Computed values

Calculations on Sn2SSe [#160] (same cell size and shape as Ge2SSe) with rVV10 yield an average distance from each atom to its closest neighbor of 2.753 angstrom and an average distance from the Sn site to its 3 nearest neighbors of 2.753 angstrom. With vdW-DF3-opt1, we obtain for ScHf3Co8 [#160] a calculated electronic band gap of 0.00 eV. With DFT-r2SCAN, we obtain for SnSi3C2Ge2 [#8] (under 1.5 GPa) a mean atomic volume of 15.8 Å³ per atom. With DFT-PBEsol, we obtain for IrRhSn4 [#123] a ΔH_f of -0.38 eV/atom. With vdW-DF-C09, we obtain for LiTaRhTl [F-43m] an electron band mass of 3.22 m0. With rev-vdW-DF2, we obtain for Sr2Pd2Al [#43] a ΔH_f of -0.68 eV/atom. With DFT-HSE06, we obtain for kesterite Cu2ZnSnS4 ((110)-plane biaxial strain: +2.4%, cell clamped out of plane) an average distance from each atom to its closest neighbor of 2.380 angstrom, a distance from tin to the closest atom in its first coordination shell of 2.435 angstrom and a longest center-to-vertex distance in the Sn coordination polyhedron of 2.443 angstrom. Calculations on PtF2 [#205] with DFT-PBEsol yield a mean atomic volume of 12.8 Å³ per atom. With DFT-HSE06, we obtain for Pb6CdSnTe8 [P2/m] a calculated smallest valence-to-conduction band gap at the same k-point of 0.940 eV. With r2SCAN+SOC, we obtain for LaGa [#221] a mean atomic volume of 26.8 Å³ per atom. With DFT-PBEsol, we obtain for CdMnAu2 [#225] (remark: without LO-TO splitting) a highest Γ-point phonon frequency of 156 1/cm. Calculations on Sr4TiGeO8 [Cmmm] with DFT-HSE06 yield a calculated smallest valence-to-conduction band gap at the same k-point of 4.640 eV.